Simulation summary

formula  space group  theory  result
Y$_3$Hf$_3$CoTe$_2$  P-62m  r2SCAN  V$_{zz}$(Co) 0.48 ×10²¹ V/m²; electric field gradient asymmetry η at the cobalt nucleus 0.00; Co quadrupolar coupling constant C$_Q$ (absolute value) 4.83 MHz; maximum cobalt nuclear quadrupole resonance (NQR) frequency 1.03 MHz; V$_{zz}$(Te) -13.9 ×10²¹ V/m²; electric field gradient asymmetry η at the tellurium nucleus 0.00
La$_5$Zn$_4$Sn  P4/mmm  r2SCAN  V$_{zz}$(Sn) -14.4 ×10²¹ V/m²; electric field gradient asymmetry η at the tin nucleus 0.00